TaTiCu3Ga (Amm2) by HSE06 hybrid DFT -> calculated band gap 0.00 eV
(10-10) InPdTi surface (#194), 4.0 Å thick by r2SCAN meta-GGA -> calculated band gap 0.00 eV
(100) Ni5Mn surface (#65), 7.0 Å thick by GGA-PBEsol -> calculated band gap 0.00 eV
spinel Al2ZnSe4 by B3PW91 -> calculated band gap 2.87 eV [experiment: Al2ZnSe4 (I-4): band gap 3.68 eV (single crystal, 10 K, direct, from A exciton series limit, E||c, excitonic reflection spectra)]
W3GeSi5 (I4mm) by optB88-vdW -> calculated band gap 0.00 eV
PdPtGe (P3m1), (11-20) surface, 8.1 Å film by HSE06 hybrid DFT -> calculated band gap 0.00 eV
Cd2ZnSSe2 (Cmc21) by HSE06 hybrid DFT -> calculated band gap 1.96 eV
(110) InZnScMg surface (#216), 16.8 Å thick by r2SCAN meta-GGA -> calculated band gap 0.00 eV
NiCo3Se8 (#12) by rVV10 -> calculated band gap 0.00 eV
Ga2AlAsTe2S (Cm) by r2SCAN meta-GGA -> calculated band gap 1.63 eV
ScCoBN (P4/nmm), (100) surface, 8.2 Å film by HSE06 hybrid DFT -> calculated band gap 0.00 eV
(100) Al2Pd8Sb surface (#12), 13.2 Å thick by optB88-vdW -> calculated band gap 0.00 eV
HgAg2Yb3Ge3 (#38) by HSE06 hybrid DFT -> calculated band gap 0.00 eV
GaLiO2 (#160) by GW (G₀W₀@HSE06) -> calculated band gap 3.61 eV [experiment: GaLiO2 (orthorhombic, Pna21): band gap 5.6 eV]
(100) RhZnLaGe2 surface (#119), 6.2 Å thick by HSE06 hybrid DFT -> calculated band gap 0.00 eV
ScHfIrCo (F-43m) by HSE06 hybrid DFT -> calculated band gap 0.00 eV
(001) Bi2Ir surface (#12), 11.4 Å thick by HSE06 hybrid DFT -> calculated band gap 0.00 eV [experiment: bulk Bi2Ir (phase not stated): band gap 0 eV (a metal, no gap)]
AuPd3Ni3La2 (#8) by WC -> calculated band gap 0.00 eV
PtRbCsC2 (#156) by HSE12 -> calculated band gap 2.18 eV
Tl2LaAcSe4 (#10) by DD-PBE0 -> calculated band gap 2.51 eV
TaSr2RbO5 (#71) by HSE12s -> calculated band gap 5.20 eV
(10-11) Co7Ta6 mu phase surface, 12.3 Å thick by N12 -> calculated band gap 0.00 eV
(110) BiSnIn3 surface (#12), 8.3 Å thick by HSE12s+SOC -> calculated band gap 0.00 eV
In4AuAg3Nb4 (#44) by HSE06 hybrid DFT -> calculated band gap 0.00 eV